Simulation summary

the titanium manganese germanide Ti₂MnGe (space group F4̄3m, no. 216) was studied in DFT-r2SCAN, where its net moment equals 0.24 μB/atom.
the lanthanum titanium gold oxide La₂TiAu₄O₂ (space group Cmcm, no. 63) was studied in DFT-r2SCAN (remark: the magnetic order is undecided), where its net moment equals 0.14 μB/atom.
Within DFT-r2SCAN, the lithium beryllium phosphide LiBe₄P₃ (space group I4̄m2, no. 119) is found to have a net moment of 0.00 μB/atom.
Zn₄CO (space group P3̄m1, no. 164) was studied in DFT-r2SCAN, where its net moment equals 0.00 μB/atom.
Within HSEsol, cupric oxide (CuO) (space group Cccm, no. 66) is found to have a net moment of 0.00 μB/atom.
Within DFT-r2SCAN, the barium manganese oxide BaMnO₂ (space group Imma, no. 74) is found to have a net moment of 0.00 μB/atom.
TiGa₂O₄Se (space group I4/mmm, no. 139) was studied in r2SCAN+U+rVV10, where its net moment equals 0.00 μB/atom.
intermetallic YV₅Co₃ (space group P3m1, no. 156) was studied in DFT-r2SCAN (remark: the magnetic order is undecided), where its net moment equals 0.07 μB/atom.